| Compound | Symmetry | System | Theory | Remark | Result | measured |
|---|---|---|---|---|---|---|
| ordered Sr₀.₅Ca₀.₅Ga₂H₂ | P3̄m1, trigonal | - | DFT-r2SCAN | - | formation energy from the elements -0.48 eV per atom | - |
| α-Al₂O₃ | - | - | DFT-PBE | - | net magnetic moment μ 0.00 μB per atom | - |
| CsCl-type LiPb | - | - | DFT-PBE | - | net magnetic moment μ 0.00 μB per atom | - |
| SrIrO₄ | P2/c, monoclinic | - | DFT-r2SCAN | - | average volume per atom 14.1 Å³/atom | - |
| Ca₂MnAlO₅ | Pnma, orthorhombic | - | r2SCAN+U | the magnetic order is undecided | net magnetic moment μ 0.44 μB per atom | - |
| CaMn₂O₄ | Cmcm, orthorhombic | - | r2SCAN+U+rVV10 | - | maximum local magnetic moment 3.30 μB; net magnetization 0.00 T; magnetic energy difference ΔE = E_other − EFM (lowest-energy other order) -30 meV per magnetic atom | CaMn2O4 (orthorhombic, Pbcm): ordered moment = 3.6 μB (for Mn, 4.2 K) |
| LiLa3SnS7 | P63 | - | r2SCANh | - | net magnetic moment μ 0.00 μB per atom | - |
| LiMnCo₄Si₂ | I4₁/amd, tetragonal | - | DFT-r2SCAN | - | formation energy from the elements -0.35 eV per atom | - |
| CaCu3V4O12 | Im-3 | - | DFT-r2SCAN | - | B0 237 GPa | - |
| Ta₄CrSiB₂ | I4/mcm, tetragonal | spin-restricted | DFT-PBE | - | D_calc 12.92 g cm⁻³; cohesive energy of the solid 7.41 eV per atom; density of states at the Fermi level 0.25 per eV per atom | - |
| K₂FeGeTe₄ | C2, monoclinic | - | DFT-r2SCAN | - | D_calc 4.07 g cm⁻³; cohesive energy of the solid 2.99 eV per atom | - |
| Fe₂VSn | I4/mmm, tetragonal | - | DFT-PBE | - | D_calc 8.59 g cm⁻³; decomposition energy (negative if stable) 75 meV/atom; cohesive energy of the solid 4.63 eV per atom; density of states at the Fermi level 0.51 per eV per atom | - |
| SrEu2Ti2O7 | I4/mmm | - | DFT-PBE | - | D_calc 6.39 g cm⁻³; decomposition energy (negative if stable) -7 meV/atom; cohesive energy of the solid 6.27 eV per atom; density of states at the Fermi level 0.60 per eV per atom | - |
| Ti₂Nb₃Ga₃ | P6₃/mcm, hexagonal | - | DFT-r2SCAN | - | formation energy from the elements -0.41 eV per atom | - |
| PbNbSe₃ | Pma2, orthorhombic | - | DFT-r2SCAN | - | formation energy from the elements -0.83 eV per atom | - |
| ScCuZnP₂ | P3̄m1, trigonal | - | DFT-r2SCAN | - | D_calc 4.79 g cm⁻³; cohesive energy of the solid 4.04 eV per atom | - |